Task: estimate the DFT (LDA) result for Ge$_2$Si$_2$TiV (F222).
Answer: E$_f$ -0.46 eV atom⁻¹

Task: estimate the DFT-PBEsol result for ClH$_4$InNa$_2$O$_4$ (P4/nmm).
Answer: E$_f$ -1.39 eV atom⁻¹

Task: estimate the DFT-HSE06 result for Pd$_7$Sn$_3$ (C2/m).
Answer: E$_f$ -0.69 eV atom⁻¹

Task: estimate the DFT-HSE06 result for Ni2CoAl3 (P4/mmm) (remark: doubtful: it includes the strain energy of another functional's geometry).
Answer: E$_f$ -0.64 eV atom⁻¹

Task: estimate the DFT-r2SCAN result for Mg3WNi12 (P4/mmm).
Answer: E$_f$ -0.07 eV atom⁻¹

Task: estimate the DFT-r2SCAN result for ZrRuSi (Pnma).
Answer: E$_f$ -0.99 eV atom⁻¹

Q: What does OFR2 give for GaNb$_2$ (I4/mmm) (remark: doubtful: it includes the strain energy of another functional's geometry)?
A: The E$_f$ is -0.22 eV atom⁻¹.

Q: What does PBE+U give for Co$_3$O$_8$Sr$_2$Y (I4/mcm)?
A: The E$_f$ is -2.35 eV atom⁻¹.